Simulation summary

According to r2SCAN meta-GGA, Mg3Pd2Sn (P4/mmm, No. 123) has a V_zz at the Pd nucleus of 2.35 ×10²¹ V/m², an EFG asymmetry parameter η at the Pd site of 0.00, a magnitude of C_Q(Pd) of 37.5 MHz, a highest Pd NQR frequency of 11.2 MHz, a V_zz at the Sn nucleus of -6.02 ×10²¹ V/m² and an EFG asymmetry parameter η at the Sn site of 0.00. According to r²SCAN+rVV10, K3La2NpS6 (C2/m, No. 12) has a V_zz at the La nucleus of 5.95 ×10²¹ V/m², an EFG asymmetry parameter η at the La site of 0.05, a magnitude of C_Q(La) of 29.6 MHz and a highest La NQR frequency of 6.35 MHz. According to r2SCAN meta-GGA, Ti2TaMo (Immm, No. 71) has a V_zz at the Ti nucleus of -2.69 ×10²¹ V/m², an EFG asymmetry parameter η at the Ti site of 0.77, a magnitude of C_Q(Ti) of 16.1 MHz, a highest Ti NQR frequency of 3.23 MHz, a V_zz at the Ta nucleus of -12.0 ×10²¹ V/m² and an EFG asymmetry parameter η at the Ta site of 0.01. At the r2SCAN meta-GGA level, KZr2F8 (C2/m, No. 12) shows a V_zz at the K nucleus of 0.16 ×10²¹ V/m², an EFG asymmetry parameter η at the K site of 0.40, a magnitude of C_Q(K) of 0.227 MHz, a highest K NQR frequency of 0.117 MHz, a V_zz at the Zr nucleus of -1.95 ×10²¹ V/m² and an EFG asymmetry parameter η at the Zr site of 0.77. At the r2SCAN meta-GGA level, KPb(CO3)2 (C2/c) shows a V_zz at the C nucleus of 2.87 ×10²¹ V/m² and an EFG asymmetry parameter η at the C site of 0.21. At the r2SCAN meta-GGA level, CrFe2Ni9 (P4/mmm, No. 123) shows a V_zz at the Cr nucleus of -0.72 ×10²¹ V/m², an EFG asymmetry parameter η at the Cr site of 0.00, a magnitude of C_Q(Cr) of 2.60 MHz, a highest Cr NQR frequency of 1.30 MHz and a V_zz at the Fe nucleus of -0.02 ×10²¹ V/m². According to r2SCAN meta-GGA, TaAgAl (P2_1/m, No. 11) has a V_zz at the Ta nucleus of 18.3 ×10²¹ V/m², an EFG asymmetry parameter η at the Ta site of 0.74, a magnitude of C_Q(Ta) of 1401 MHz, a highest Ta NQR frequency of 283 MHz, a V_zz at the Ag nucleus of -2.13 ×10²¹ V/m² and an EFG asymmetry parameter η at the Ag site of 0.37. According to r²SCAN+rVV10, CrTaSe4 (P2/m, No. 10) has a V_zz at the Cr nucleus of 2.37 ×10²¹ V/m², an EFG asymmetry parameter η at the Cr site of 0.79, a magnitude of C_Q(Cr) of 8.60 MHz, a highest Cr NQR frequency of 4.73 MHz, a V_zz at the Ta nucleus of 12.9 ×10²¹ V/m² and an EFG asymmetry parameter η at the Ta site of 0.99. At the r²SCAN+rVV10 level, NaAgCl5 (C2/c, No. 15) shows a V_zz at the Na nucleus of 0.80 ×10²¹ V/m², an EFG asymmetry parameter η at the Na site of 0.33, a magnitude of C_Q(Na) of 2.00 MHz, a highest Na NQR frequency of 1.02 MHz, a V_zz at the Ag nucleus of -4.15 ×10²¹ V/m² and an EFG asymmetry parameter η at the Ag site of 0.66. At the r²SCAN+rVV10 level, Rb2AgYbCl6 (Fm-3m) shows a V_zz at the Rb nucleus of -0.069 ×10²¹ V/m², an EFG asymmetry parameter η at the Rb site of 0.00, a magnitude of C_Q(Rb) of 0.224 MHz, a highest Rb NQR frequency of 0.112 MHz, a V_zz at the Ag nucleus of -0.41 ×10²¹ V/m² and an EFG asymmetry parameter η at the Ag site of 0.00. According to r2SCAN meta-GGA, Hf3V8W (P3m1, No. 156) has a V_zz at the W nucleus of -2.38 ×10²¹ V/m² and an EFG asymmetry parameter η at the W site of 0.00. According to r²SCAN+rVV10, RbAg7Br12 (Im-3) has a V_zz at the Rb nucleus of 0.00 ×10²¹ V/m², a V_zz at the Br nucleus of -28.9 ×10²¹ V/m², an EFG asymmetry parameter η at the Br site of 0.28, a magnitude of C_Q(Br) of 216 MHz and a highest Br NQR frequency of 109 MHz. At the r2SCAN meta-GGA level, Cs3Au3Ga (C2/m, No. 12) shows a V_zz at the Ga nucleus of 8.03 ×10²¹ V/m², an EFG asymmetry parameter η at the Ga site of 0.98, a magnitude of C_Q(Ga) of 33.2 MHz and a highest Ga NQR frequency of 19.1 MHz. At the r2SCAN meta-GGA level, ZrCu3Zn2 (P6_3/mmc, No. 194) shows a V_zz at the Zr nucleus of -4.27 ×10²¹ V/m², an EFG asymmetry parameter η at the Zr site of 0.00, a magnitude of C_Q(Zr) of 18.2 MHz, a highest Zr NQR frequency of 5.45 MHz, a V_zz at the Zn nucleus of 2.90 ×10²¹ V/m² and an EFG asymmetry parameter η at the Zn site of 0.00. At the r2SCAN meta-GGA level, SrVCoAs2 (I-4m2, No. 119) shows a V_zz at the As nucleus of 6.49 ×10²¹ V/m², an EFG asymmetry parameter η at the As site of 0.36, a magnitude of C_Q(As) of 48.8 MHz and a highest As NQR frequency of 24.9 MHz. According to r²SCAN+U, Bi2MgVO6 (P2_1/c, No. 14) has a V_zz at the Bi nucleus of -15.5 ×10²¹ V/m², an EFG asymmetry parameter η at the Bi site of 0.36, a magnitude of C_Q(Bi) of 159 MHz, a highest Bi NQR frequency of 26.2 MHz, a V_zz at the Mg nucleus of 1.39 ×10²¹ V/m² and an EFG asymmetry parameter η at the Mg site of 0.42.